1. amorphous In-Zn oxide (In:Zn = 1:2), O atom (bonded to 4 Zn; 2.93 Å from the defect) at an O vacancy holding one H (charge +1; as H on metal; the missing O was bonded to 2 In and 2 Zn; nearest metals Zn at 1.9 Å, In at 2.3 Å, Zn at 2.6 Å, In at 2.7 Å and Zn at 3.1 Å): r²SCAN (remark: such values missed their lab check; a learned potential made the glass) oxygen-17 quadrupolar coupling C_Q -3.67 MHz, ηQ 0.72
2. alpha-Al2O3 (R-3c), N on O's site next to a vacancy of O, net spin 0 μB at charge +3 and 1 μB at charge +2, in a metastable form at charge +2: r²SCAN (remark: it has rearranged away from the named sites; one vibration describes it poorly; such barriers missed their lab check, and real ones can be far lower) classical h⁺ capture barrier (CCD curve crossing, q_initial = +2) 1.18 eV
3. CuAu-I ordered InGaAs2, Sb-for-Ga substitution (SbGa), net spin 0 μB at charge +2 and 1 μB at charge +1: r²SCAN (remark: such values missed their lab check) Franck–Condon relaxation energy in charge state +2 after a vertical transition from charge state +1 0.17 eV, HR factor, q = +2, starting at the q = +1 geometry 11, accepting-mode phonon energy ħΩ for charge state +2, along the +2/+1 configuration coordinate 15 meV, Franck–Condon relaxation energy in charge state +1 after a vertical transition from charge state +2 0.16 eV, HR factor, q = +1, starting at the q = +2 geometry 11, accepting-mode phonon energy ħΩ for charge state +1, along the +2/+1 configuration coordinate 14 meV
4. wurtzite aluminum nitride, complex of a missing N atom and a S-for-N substitution (VN–SN), charge +1, spin 1/2, about C1 symmetry, nucleus: Al with 3 N at 1.88 to 1.90 Å, 2.67 Å from the atom with the most spin: DD-PBE0 on HSE06 geometries (remark: the isotropic part lacks core polarization) isotropic component of the aluminum-27 hyperfine interaction 119 MHz, ²⁷Al dipolar hyperfine coupling b (A∥ = a_iso + 2b) 15.0 MHz
5. unsupported (0001) film of hexagonal (P-3m1) La2O3, 4 cation layers thick, indexed on a 3.9 × 3.9 × 6.1 Å cell, 2×2 cell, with 1 H2O taken up on each face per 53 Å² cell: r2SCAN+rVV10 (remark: not checked against measurements; it may have no barrier to the lower form; only metastable) percent change in the distance between cation planes 1 and 2 with respect to the bulk (counting inward from each surface and averaging the two) 0.2 %, percent change in the distance between cation planes 2 and 3 with respect to the bulk (counting inward from each surface and averaging the two) 2.0 %
6. monoclinic hafnium oxide (P2_1/c), complex of a missing O atom and a Zr-for-Hf substitution (VO–ZrHf), charge +1, spin 1/2, on the O site with 3 Hf at a mean 2.08 Å, about C1 symmetry, nucleus: O with 4 Hf at 2.10 to 2.29 Å, 6.01 Å from the atom with the most spin: DD-PBE0 on HSE06 geometries ¹⁷O isotropic hyperfine coupling constant -12.7 MHz, ¹⁷O dipolar hyperfine coupling T (A∥ = a_iso + 2T) -1.41 MHz, ¹⁷O quadrupole coupling constant -1.04 MHz, net unpaired spin inside the atomic Voronoi polyhedron 0.010 electrons
7. niobium nitride (NbN) (P-6m2), Cd diffusion via vacancies, on Nb's site, paired with a vacancy of Nb: RPBE on r2SCAN geometries (remark: the same calculation in r2SCAN missed its lab check) extrinsic diffusion activation energy (fixed vacancy concentration) 2.38 eV
8. Hf(NH2)Br3* dissociation into HfBr3* and NH2* on the Hf/N-terminated HfN(100) surface: r2SCAN+rVV10//rev-vdW-DF2 (remark: this method puts whole depositions too far uphill) reaction energy for separately adsorbed reactants and products 1.28 eV
9. tantalum hemicarbide (Ta2C) (P-3m1), Ca-for-Ta substitution (CaTa): r²SCAN (remark: not checked against measurements) Ca impurity formation energy, referenced to bulk Ca and bulk Ta 3.47 eV
10. a-In–Ga–Zn–O with cation ratio In:Ga:Zn = 2:1:3, O atom (bonded to 1 In and 3 Zn at 1.93 to 2.21 Å), defect-free, quenched sample 6: r²SCAN (remark: such values missed their lab check; a learned potential made the glass) oxygen-17 quadrupolar coupling C_Q 3.86 MHz, ηQ 0.64
11. amorphous In-Ga-Zn oxide (In:Ga:Zn = 2:3:1), In atom (neighbours O at 2.11, 2.12, 2.14, 2.17 and 2.28 Å; nearest metal Ga at 3.11 Å; 4.2 Å from the defect) at an O vacancy with one H 2.3 Å away (charge 0; as H on metal; the missing O was bonded to 2 In and 1 Ga; the metals nearest to the vacant site are Ga at 1.7 Å, In at 1.8 Å, In at 2.5 Å, Ga at 2.9 Å and Zn at 3.1 Å): LAK on r2SCAN geometries (remark: a learned potential made the glass; this form is never the stable one in HSE06) s-channel spin population in the atom's projector augmented-wave sphere 0.002 electrons, p contribution to the atom's net spin in its projector augmented-wave (PAW) sphere 0.002 electrons, on-site d spin population (PAW sphere) 0.000 electrons
12. interstitial H near the Al2O3/In0.5Ga0.5As(110) interface, 0.3 Å into the amorphous Al2O3 from interface 2, the lower (110) face of In0.5Ga0.5As against Al2O3, bonded to 1 As at charge +1, bonded to 1 Al + 1 Ga at charge -1: r²SCAN (remark: one site in one model; one charge is only metastable; includes a wider rearrangement of the stack; the same calculation in HSE06 missed its lab check) (+1/-1) charge transition level above the VBM of In0.5Ga0.5As 0.42 eV